DFT results

[r2SCAN+rVV10] BaMgSbF [No. 129], temp. 300 K: lattice thermal conductivity along the a axis within a single 100 nm grain = 3.5 W m-1 K-1, phonon thermal conductivity in the b direction inside one 100 nm grain = 3.5 W m-1 K-1, κL along c in a single 100 nm grain = 1.9 W m-1 K-1
[DFT-r2SCAN] Mg₂Pd₃O₈ [No. 12], temp. 600 K: lattice thermal conductivity along the a axis within a single 100 nm grain = 3.8 W m-1 K-1, phonon thermal conductivity in the b direction inside one 100 nm grain = 10 W m-1 K-1, κL along c in a single 100 nm grain = 11 W m-1 K-1
[r2SCAN+rVV10] CsPt2Se3 [R-3m], at 600 K: lattice thermal conductivity along the a axis within a single 100 nm grain = 1.4 W m-1 K-1, phonon thermal conductivity in the b direction inside one 100 nm grain = 1.4 W m-1 K-1, κL along c in a single 100 nm grain = 0.24 W m-1 K-1
[DFT-r2SCAN] rhombohedral Cr2S3 [R-3], at 300 K: lattice thermal conductivity along the a axis within a single 100 nm grain = 9.2 W m-1 K-1, phonon thermal conductivity in the b direction inside one 100 nm grain = 9.2 W m-1 K-1, κL along c in a single 100 nm grain = 6.1 W m-1 K-1
[r2SCAN+U] inverse spinel CuCo₂O₄ [No. 74], temp. 600 K: lattice thermal conductivity along the a axis within a single 100 nm grain = 11 W m-1 K-1, phonon thermal conductivity in the b direction inside one 100 nm grain = 9.8 W m-1 K-1, κL along c in a single 100 nm grain = 9.6 W m-1 K-1
[r2SCAN+rVV10] ordered BaTe₀.₅Se₂.₅ [No. 8], temp. 300 K: lattice thermal conductivity along the a axis within a single 100 nm grain = 0.60 W m-1 K-1, phonon thermal conductivity in the b direction inside one 100 nm grain = 0.75 W m-1 K-1, κL along c in a single 100 nm grain = 0.69 W m-1 K-1
[r2SCAN+rVV10] AuF [No. 62], temp. 300 K: lattice thermal conductivity along the a axis within a single 100 nm grain = 2.0 W m-1 K-1, phonon thermal conductivity in the b direction inside one 100 nm grain = 18 W m-1 K-1, κL along c in a single 100 nm grain = 1.9 W m-1 K-1
[r2SCAN+rVV10] KPrS₂ [No. 166], temp. 600 K: lattice thermal conductivity along the a axis within a single 100 nm grain = 2.1 W m-1 K-1, phonon thermal conductivity in the b direction inside one 100 nm grain = 2.1 W m-1 K-1, κL along c in a single 100 nm grain = 0.87 W m-1 K-1
[r2SCAN+rVV10] ordered Cd₀.₅Zn₀.₅Te₀.₅Se₀.₅ [No. 24], temp. 300 K: lattice thermal conductivity along the a axis within a single 100 nm grain = 2.4 W m-1 K-1, phonon thermal conductivity in the b direction inside one 100 nm grain = 2.3 W m-1 K-1, κL along c in a single 100 nm grain = 1.8 W m-1 K-1
[DFT-r2SCAN] Ba₆SrZr(BO₃)₆ [No. 148], temp. 300 K: lattice thermal conductivity along the a axis within a single 100 nm grain = 1.1 W m-1 K-1, phonon thermal conductivity in the b direction inside one 100 nm grain = 1.1 W m-1 K-1, κL along c in a single 100 nm grain = 1.3 W m-1 K-1
[r2SCAN+U] Sr3CaMnO6 [R-3c], at 300 K: lattice thermal conductivity along the a axis within a single 100 nm grain = 3.8 W m-1 K-1, phonon thermal conductivity in the b direction inside one 100 nm grain = 3.8 W m-1 K-1, κL along c in a single 100 nm grain = 6.4 W m-1 K-1
[DFT-r2SCAN] Ta₂Pt₃S₈ [No. 55], temp. 300 K: lattice thermal conductivity along the a axis within a single 100 nm grain = 1.6 W m-1 K-1, phonon thermal conductivity in the b direction inside one 100 nm grain = 1.3 W m-1 K-1, κL along c in a single 100 nm grain = 21 W m-1 K-1
[DFT-r2SCAN] CuGePS [R3m], at 300 K: lattice thermal conductivity along the a axis within a single 100 nm grain = 8.8 W m-1 K-1, phonon thermal conductivity in the b direction inside one 100 nm grain = 8.8 W m-1 K-1, κL along c in a single 100 nm grain = 6.2 W m-1 K-1
[DFT-r2SCAN] LaAgMo₂O₈ [No. 82], temp. 300 K: lattice thermal conductivity along the a axis within a single 100 nm grain = 1.5 W m-1 K-1, phonon thermal conductivity in the b direction inside one 100 nm grain = 1.5 W m-1 K-1, κL along c in a single 100 nm grain = 1.4 W m-1 K-1
[DFT-r2SCAN] LaMgB3O7 [Cmme], at 300 K: lattice thermal conductivity along the a axis within a single 100 nm grain = 7.8 W m-1 K-1, phonon thermal conductivity in the b direction inside one 100 nm grain = 7.4 W m-1 K-1, κL along c in a single 100 nm grain = 5.4 W m-1 K-1
[r2SCAN+U] MgFe₂O₅ [No. 63], temp. 300 K: lattice thermal conductivity along the a axis within a single 100 nm grain = 4.3 W m-1 K-1, phonon thermal conductivity in the b direction inside one 100 nm grain = 5.1 W m-1 K-1, κL along c in a single 100 nm grain = 5.7 W m-1 K-1